- HfCo5 (space group F-43m): DFT (r2SCAN) net magnetization 1.29 Bohr magnetons per atom
- tetragonal La2BaSe4(211) (space group No. 122): DFT (r2SCAN) specific surface energy 0.61 J m-2
- tetragonal BiLi3Te (space group No. 139): r2SCAN+rVV10 net magnetization 0.00 Bohr magnetons per atom
- gamma-FeLiO2: r2SCAN+U highest magnetic moment on any atom 3.96 Bohr magnetons, net magnetization 0.00 T, min(E_non-FM) − EFM -176 meV per magnetic atom; vs measured: ordered moment = 4.5 μB (tetragonal, for Fe, 77 K)
- half-Heusler MgNaP: DFT (r2SCAN) G-modulus 34 GPa, Young's modulus E 82 GPa
- TbAl2Ge2 (space group P-3m1), (01-12) surface: DFT (r2SCAN) E_vac − EF 4.19 eV
- brownmillerite Co2La2O5: r2SCAN+U D_calc 6.34 g/cc, energy above the lowest-energy combination of other phases 24 meV per atom
- hexagonal Al2GaC (space group No. 194): DFT (r2SCAN) D_calc 4.22 g/cc, energy above the lowest-energy combination of other phases 80 meV per atom, E_coh 4.46 eV atom⁻¹, electronic DOS g(EF) 0.15 per eV per atom